With HSE06@PBE, we obtain for elpasolite (dipotassium sodium hexafluoroaluminate) (-0.75% (111) biaxial strain) a computed VBM–CBM gap of 9.14 eV.

With HSE06@PBE, we obtain for Mg2SO [P4/mmm] (+1% (001) biaxial strain) a computed lowest direct band-gap energy E_dir of 4.554 eV.

With GGA-PBEsol, we obtain for Ge2BiTaO6 [Amm2] (remark: doubtful) a hole effective mass (harmonic mean over directions) of 2.099 m₀.

Calculations on Mn2PAs [Pmn21] (under biaxial strain of +3% in the (001) plane, other dimensions fixed) with GGA-PBEsol yield a magnetic moment per atom of 0.82 μB/atom.

With GGA-PBE, we obtain for Fe3CoB4 [Pm] a minimum distance from B to its nearest neighbors of 1.797 angstrom and a distance from B to its farthest first-shell neighbor of 1.805 angstrom.

With r²SCAN, we obtain for CoCuIr4O8 [F-43m] a maximum site-projected spin moment of 2.561 μ_B.

Calculations on Sb3Ga2PAs4 [R3m] with PBE+D3(BJ) (remark: doubtful: the cells may differ in a second way, such as a distortion that only some of them made, so their differences needn't come from the stated change) yield a ΔHf of -0.06 eV/atom.

Calculations on La5Mn4AuAl15 [I4mm] with GGA-PBE yield a magnetic moment per atom of 0.56 μB/atom.